1. solution-phase process CH$_{3}$C(O)OOH + [SiH$_{2}$(BH$_{3}$)(SiH$_{2}$OH)]⁻ → CH$_{3}$COOH + [SiH$_{2}$(BH$_{3}$)(OSiH$_{2}$OH)]⁻ (solvent: water), undissociated solutes at 1 mol L⁻¹ in pure water, no explicit solvent molecules: LC-ωPBE-D3(BJ)/SMD//B3LYP-D4 (remark: checked against only a few measurements) free-energy change ΔG from reactants to products at 25 °C -526.9 kJ/mol
2. solution-phase process H$_{2}$O$_{2}$ + [SiH(OH)(BH$_{3}$)(SiH$_{3}$)]⁻ → H$_{2}$O + [Si(OH)$_{2}$(BH$_{3}$)(SiH$_{3}$)]⁻ (solvent: water), undissociated solutes at 1 mol L⁻¹ in pure water, no explicit solvent molecules: ωB97M-V/SMD//B3LYP-D4 (remark: checked against only a few measurements) free-energy change ΔG from reactants to products at 25 °C -432.7 kJ/mol, Δ$_{r}$E (electronic) -452.1 kJ/mol
3. HCl + InCl$_{2}$(NH$_{2}$)(H$_{2}$O) → NH$_{3}$ + InCl$_{3}$(H$_{2}$O) (in water), undissociated solutes at 1 mol L⁻¹ in pure water, no explicit solvent molecules: DLPNO-CCSD(T)/CBS//B3LYP-D4 plus ωB97M-V/SMD solvation (remark: checked against only a few measurements) free-energy change ΔG from reactants to products at 25 °C -37.6 kJ/mol
4. the aqueous reaction H2O2 + SiH2(OH)(SnH3) → H2O + SiH2(OH)(OSnH3), undissociated molecules at 1 mol/L in pure water, no explicit solvent: PBE0-D3(BJ)/SMD//B3LYP-D4 (remark: checked against only a few measurements) free-energy change ΔG from reactants to products at 25 °C -435.7 kJ/mol
5. H$_{2}$O$_{2}$ + Ge(OH)$_{3}$(OSiH$_{3}$) → Ge(OH)$_{3}$(OOH) + SiH$_{3}$(OH) (in water), undissociated solutes at 1 mol L⁻¹ in pure water, no explicit solvent molecules: r²SCAN-D4/SMD//B3LYP-D4 (remark: checked against only a few measurements) free-energy change ΔG from reactants to products at 25 °C 17.8 kJ/mol
6. aqueous reaction H15FSi10 (SMILES F[Si]12[SiH2][SiH]3[SiH2][SiH]([SiH2][SiH]([SiH2]3)[SiH2]1)[SiH2]2) + H2O → H17FOSi10 (SMILES O[Si]1(F)[SiH2][SiH]2[SiH2][SiH]([SiH3])[SiH2][SiH]([SiH2]2)[SiH2]1), undissociated solutes at 1 mol L⁻¹ in pure water, no explicit solvent molecules: r²SCAN-D4/SMD//B3LYP-D4 (remark: checked against only a few measurements) free-energy change ΔG from reactants to products at 25 °C -51.3 kJ/mol
7. the aqueous reaction HF + Si(OH)3(OSi(OH)(OSi(OH)3)2) → Si(OH)4 + Si(OH)3(OSiF(OH)(OSi(OH)3)), undissociated molecules at 1 mol/L in pure water, no explicit solvent: ωB97M-V/C-PCM//B3LYP-D4 (remark: checked against only a few measurements) free-energy change ΔG from reactants to products at 25 °C -14.5 kJ/mol
8. solution-phase process HF + [In(OH)$_{3}$(NH$_{2}$)]⁻ → NH$_{3}$ + [InF(OH)$_{3}$]⁻ (solvent: water), undissociated solutes at 1 mol L⁻¹ in pure water, no explicit solvent molecules: DLPNO-CCSD(T)/CBS//B3LYP-D4 plus ωB97M-V/SMD solvation (remark: checked against only a few measurements; the continuum hydrates HF too weakly; continuum solvation is poor at so high a charge) free-energy change ΔG from reactants to products at 25 °C -92.7 kJ/mol